Relaxed structures from a DFT study of Cd on Ga's site next to O on P's site in GaP (F-43m)

They can include metastable forms, forms that only their symmetry keeps from distorting, and reference structures, such as a clean host or a free molecule. Many lattices were held, and may come from another functional. Learned potentials proposed many of the starting structures, and made any amorphous part.

A supercell with the defect (1 Cd, 31 Ga, 1 O and 31 P atoms, charge -2), relaxed in r2SCAN:
64
Lattice="0 0 10.9039 0 10.9039 0 -10.9039 0 0" pbc="T T T"
Ga -0.035 5.443 0.028
Ga -5.406 5.478 0.045
Ga -2.739 8.128 0.047
Ga -8.213 8.156 0.038
P -9.518 1.328 1.337
P -4.114 1.375 1.338
P -1.389 4.049 1.345
P -6.817 4.105 1.342
P -6.797 9.506 1.375
P -1.384 9.562 1.364
P -3.975 6.715 1.476
P -9.639 6.842 1.454
Ga -2.74 0.043 2.712
Ga -10.874 2.716 2.672
Ga -5.477 2.731 2.724
Ga -8.192 5.444 2.716
Ga -5.403 8.127 2.713
Ga -8.149 10.897 2.726
Ga -0.095 8.294 2.876
Ga -2.431 5.454 3.021
P -9.542 4.079 4.021
P -6.82 1.362 4.091
P -1.365 1.388 4.087
P -4.107 4.05 4.062
P -6.818 6.817 4.089
P -9.498 9.588 4.122
P -4.088 9.562 4.068
O -1.165 7.678 4.289
Cd -0.434 5.623 5.017
Ga -8.201 2.772 5.417
Ga -5.424 5.443 5.418
Ga -2.577 8.295 5.359
Ga -5.464 10.896 5.449
Ga -10.894 0.042 5.462
Ga -2.781 2.716 5.48
Ga -8.193 8.161 5.493
P -3.998 6.842 6.717
P -4.115 1.329 6.838
P -9.533 1.405 6.823
P -6.823 4.119 6.805
P -1.432 4.079 6.813
P -9.6 6.8 6.756
P -6.805 9.536 6.822
P -1.329 9.588 6.858
Ga -8.216 5.51 8.141
Ga -5.412 8.156 8.144
Ga -8.183 0.007 8.172
Ga -5.471 2.744 8.165
Ga -0.037 2.773 8.155
Ga -2.735 5.444 8.163
Ga -10.861 8.162 8.163
Ga -2.726 10.898 8.205
P -6.817 1.365 9.539
P -1.362 1.362 9.537
P -9.552 4.119 9.533
P -4.109 4.105 9.538
P -1.363 6.817 9.537
P -6.803 6.814 9.553
P -9.533 9.538 9.551
P -4.077 9.507 9.558
Ga -8.191 2.744 10.885
Ga -2.728 2.73 10.88
Ga -5.462 10.88 10.895
Ga -0.003 10.896 10.892

A supercell with the defect (1 Cd, 31 Ga, 1 O and 31 P atoms, charge -2), relaxed in HSE06:
64
Lattice="0 0 10.9039 0 10.9039 0 -10.9039 0 0" pbc="T T T"
Ga -0.032 5.444 0.029
Ga -5.407 5.476 0.045
Ga -2.739 8.125 0.049
Ga -8.212 8.156 0.038
P -9.52 1.329 1.337
P -4.115 1.375 1.337
P -1.391 4.049 1.34
P -6.82 4.105 1.341
P -6.798 9.507 1.374
P -1.384 9.56 1.364
P -3.976 6.713 1.476
P -9.642 6.846 1.454
Ga -2.74 0.042 2.712
Ga -10.878 2.718 2.672
Ga -5.478 2.729 2.722
Ga -8.194 5.445 2.716
Ga -5.404 8.126 2.713
Ga -8.151 10.899 2.724
Ga -0.101 8.293 2.884
Ga -2.427 5.453 3.025
P -9.542 4.079 4.02
P -6.82 1.362 4.091
P -1.366 1.388 4.087
P -4.111 4.048 4.061
P -6.819 6.817 4.088
P -9.497 9.59 4.122
P -4.088 9.56 4.067
O -1.159 7.688 4.294
Cd -0.428 5.617 5.023
Ga -8.199 2.772 5.417
Ga -5.423 5.443 5.42
Ga -2.568 8.293 5.352
Ga -5.462 10.895 5.448
Ga -10.893 0.041 5.462
Ga -2.78 2.717 5.479
Ga -8.192 8.161 5.493
P -3.998 6.846 6.714
P -4.115 1.329 6.836
P -9.533 1.406 6.823
P -6.823 4.12 6.805
P -1.432 4.079 6.814
P -9.599 6.8 6.757
P -6.805 9.537 6.821
P -1.33 9.59 6.859
Ga -8.215 5.51 8.141
Ga -5.414 8.156 8.144
Ga -8.183 0.006 8.172
Ga -5.47 2.743 8.165
Ga -0.035 2.772 8.157
Ga -2.735 5.446 8.162
Ga -10.862 8.162 8.164
Ga -2.728 10.899 8.205
P -6.817 1.365 9.539
P -1.362 1.362 9.537
P -9.55 4.12 9.533
P -4.11 4.105 9.536
P -1.363 6.817 9.537
P -6.803 6.814 9.553
P -9.533 9.538 9.551
P -4.078 9.507 9.558
Ga -8.191 2.742 10.885
Ga -2.73 2.729 10.878
Ga -5.461 10.88 10.895
Ga -0.003 10.895 10.894

A supercell with the defect (1 Cd, 31 Ga, 1 O and 31 P atoms, charge -2), relaxed in PBEsol:
64
Lattice="0 0 10.9039 0 10.9039 0 -10.9039 0 0" pbc="T T T"
Ga -0.028 5.447 0.026
Ga -5.404 5.484 0.047
Ga -2.743 8.134 0.047
Ga -8.208 8.16 0.034
P -9.526 1.336 1.34
P -4.108 1.381 1.344
P -6.812 4.107 1.344
P -1.395 4.082 1.362
P -9.63 6.846 1.443
P -6.801 9.513 1.374
P -1.379 9.558 1.364
P -3.974 6.717 1.478
Ga -2.739 0.036 2.713
Ga -10.885 2.726 2.671
Ga -5.466 2.74 2.731
Ga -8.189 5.449 2.712
Ga -5.404 8.134 2.709
Ga -8.168 10.889 2.726
Ga -0.11 8.25 2.87
Ga -2.4 5.522 3.051
P -9.542 4.082 4.019
P -6.827 1.363 4.083
P -1.368 1.393 4.084
P -4.089 4.083 4.057
P -6.818 6.82 4.088
P -9.526 9.567 4.118
P -4.088 9.558 4.073
O -1.281 7.492 4.172
Cd -0.317 5.623 5.134
Ga -2.582 8.25 5.343
Ga -5.463 0 5.443
Ga -8.199 2.769 5.415
Ga -5.426 5.447 5.423
Ga -10.9 0.043 5.456
Ga -2.781 2.726 5.47
Ga -8.184 8.174 5.488
P -4.009 6.846 6.725
P -4.112 1.336 6.829
P -9.537 1.404 6.819
P -6.822 4.116 6.803
P -1.433 4.082 6.813
P -9.575 6.82 6.781
P -6.802 9.546 6.821
P -1.334 9.567 6.831
Ga -5.417 8.16 8.147
Ga -8.184 0.01 8.171
Ga -5.466 2.744 8.167
Ga -0.037 2.77 8.156
Ga -2.74 5.449 8.167
Ga -8.202 5.499 8.154
Ga -10.868 8.173 8.173
Ga -2.726 10.889 8.188
P -6.816 1.367 9.54
P -1.37 1.363 9.528
P -9.553 4.116 9.533
P -4.108 4.107 9.543
P -1.364 6.82 9.537
P -6.802 6.817 9.553
P -9.535 9.546 9.553
P -4.078 9.513 9.555
Ga -0.009 0 10.892
Ga -8.189 2.744 10.889
Ga -2.721 2.739 10.89
Ga -5.458 10.888 10.898

A supercell with the defect (1 Cd, 31 Ga, 1 O and 31 P atoms, charge -2), relaxed in RPBE:
64
Lattice="0 0 10.9039 0 10.9039 0 -10.9039 0 0" pbc="T T T"
Ga -0.032 5.444 0.026
Ga -8.208 8.156 0.035
Ga -5.397 5.485 0.054
Ga -2.744 8.126 0.052
P -9.523 1.331 1.337
P -4.112 1.379 1.34
P -6.814 4.107 1.342
P -1.4 4.078 1.357
P -9.634 6.845 1.445
P -6.798 9.506 1.375
P -1.382 9.565 1.355
P -3.96 6.705 1.492
Ga -2.74 0.04 2.712
Ga -10.885 2.725 2.665
Ga -5.47 2.738 2.728
Ga -8.189 5.448 2.714
Ga -5.401 8.126 2.708
Ga -8.16 10.892 2.724
Ga -0.098 8.275 2.855
Ga -2.381 5.513 3.07
P -9.538 4.076 4.019
P -6.827 1.365 4.086
P -1.368 1.394 4.083
P -4.094 4.078 4.051
P -6.819 6.82 4.088
P -9.514 9.575 4.12
P -4.097 9.565 4.069
O -1.268 7.557 4.184
Cd -0.349 5.615 5.102
Ga -8.198 2.77 5.418
Ga -5.426 5.444 5.42
Ga -2.598 8.276 5.355
Ga -5.47 10.903 5.445
Ga -10.9 0.045 5.455
Ga -2.787 2.725 5.471
Ga -8.188 8.167 5.49
P -4.007 6.845 6.722
P -4.115 1.331 6.833
P -9.535 1.403 6.821
P -6.822 4.117 6.805
P -1.433 4.076 6.817
P -9.586 6.805 6.77
P -6.804 9.54 6.823
P -1.332 9.576 6.842
Ga -5.417 8.156 8.147
Ga -8.184 0.008 8.172
Ga -5.468 2.744 8.167
Ga -0.034 2.771 8.157
Ga -2.738 5.448 8.166
Ga -8.204 5.503 8.152
Ga -10.865 8.167 8.168
Ga -2.728 10.891 8.196
P -6.816 1.365 9.54
P -1.366 1.365 9.529
P -9.55 4.117 9.534
P -4.109 4.107 9.541
P -1.364 6.82 9.537
P -6.799 6.814 9.557
P -9.532 9.54 9.551
P -4.078 9.506 9.558
Ga -8.189 2.744 10.888
Ga -2.724 2.738 10.885
Ga -5.46 10.884 10.896
Ga -0.007 10.902 10.886
